DFT results

- amorphous Ga2O3, H atom (neighbours Ga at 1.61 Å (which has 3 O), Ga at 1.74 Å (4 O); nearest O at 2.20 and 2.37 Å; H at 2.18 Å) at an O vacancy holding two H (charge 0; as two H on metals; the missing O was bonded to 3 Ga; nearest metals Ga at 1.6 Å, Ga at 2.0 Å, Ga at 2.1 Å, Ga at 3.0 Å and Ga at 3.6 Å): r²SCAN (remark: such values missed their lab check, which had only other elements; a learned potential made the glass) nuclear quadrupole coupling constant C_Q of ²H 0.099 MHz, electric field gradient asymmetry parameter 0.12
- amorphous In-Ga oxide (In:Ga = 3:1), O atom (bonded to 3 In; 2.91 Å from the defect) at interstitial H (charge -1; as H on metal; nearest metals In at 1.9 Å, In at 2.0 Å, Ga at 2.7 Å, In at 3.2 Å and In at 3.2 Å): LAK on r2SCAN geometries (remark: such values missed their lab check; a learned potential made the glass; usually not the lowest form at this charge; includes a lasting rearrangement of the glass) C_Q (e²qQ/h) of ¹⁷O 4.21 MHz